1. cubic Cu (copper) (No. 225), platinum as a solute on the (111) face, Pt dopant occupying a surface Cu lattice site at the step foot, one dopant per 7.6 Å step length, non-reconstructed (332) vicinal slab, 11.7 Å terraces, close-packed B-step with a triangular microfacet: GGA-PBEsol (remark: converged only to about 0.04 eV) change in the work function from the clean surface's 0.06 eV
2. cubic Mo (molybdenum) (No. 229), atomic P_ads on the (110) face, P bound to 4 terrace Mo midway between steps, P–P spacing 8.1 Å parallel to the steps, which run along [11̄1] between 11.5 Å terraces on non-reconstructed vicinal (5 4 1̄): GGA-PBEsol (remark: converged only to about 0.04 eV) change in the work function from the clean surface's 0.11 eV
3. cubic Rh (rhodium) (No. 225), tungsten as a solute on the (111) face, unreconstructed stepped (332) surface, 12.3 Å wide terraces, close-packed B steps with triangular microfacets, one step-edge Rh replaced by W every 8.0 Å along the edge: GGA-PBEsol (remark: converged only to about 0.04 eV) change in the work function from the clean surface's 0.02 eV
4. hexagonal Ru (ruthenium) (No. 194), atomic Si_ads on the (0001) face, Si at the square-microfacet, close-packed A step of an unreconstructed (011̄9) surface (A and B steps alternate, terraces 10.5 Å wide on average), one Si per 8.1 Å of step edge, with 2 Ru neighbours at the step foot, 2 at the step edge and 1 on the terrace: GGA-PBEsol (remark: converged only to about 0.04 eV) change in the work function from the clean surface's 0.04 eV